DFT results

Compound & Space group & Theory & Effective mass of electrons [m_e] \\
\hline
Cs$_2$RbKBr$_4$ & P2/m, monoclinic & r²SCAN+rVV10 & 0.39 \\
KAcZnS3 & P21/m & r²SCAN+rVV10 & 0.51 \\
C$_{12}$H$_{12}$Cl$_2$N$_2$Zn & P2$_1$/m, monoclinic & r²SCAN+rVV10 & 12.00 \\
NaMoTeO$_6$ & P$\bar{3}$1c, trigonal & DFT (r2SCAN) & 3.80 \\
Na$_2$Zn(CO$_3$)$_2$ & R$\bar{3}$, rhombohedral & DFT (r2SCAN) & 0.79 \\
Sr$_2$MnTe$_3$ & Pnma, orthorhombic & r²SCAN+rVV10 & 0.75 \\
CsPBr$_3$ & P$\bar{1}$, triclinic & r²SCAN+rVV10 & 1.10 \\
K2Mn(OH)6 & R-3 & r²SCAN+U & 4.20 \\
K2AuSbCl6 & P1 & r²SCAN+rVV10 & 1.30 \\
K3USb2Se6 & C2/m & r²SCAN+rVV10 & 0.73 \\
Ba$_2$InAsSe$_5$ & Cmc2$_1$, orthorhombic & r²SCAN+rVV10 & 0.63 \\
Li$_6$Pb$_2$O$_7$ & P$\bar{1}$, triclinic & DFT (r2SCAN) & 0.49 \\